Crystal; Symmetry; System; Theory; Remark; CQ(²⁵Mg) [MHz]; Local spin population from Voronoi analysis [electrons]
MgO; Fm-3m; interstitial O, charge -1, spin 1/2, about D3d symmetry, nucleus: Mg with 6 O at 2.11 to 2.17 Å, 2.63 Å from the atom with the most spin, mean of 2 alike; PBEsol on HSE06 geometries; this charge is never the stable one; 2.13; 0.005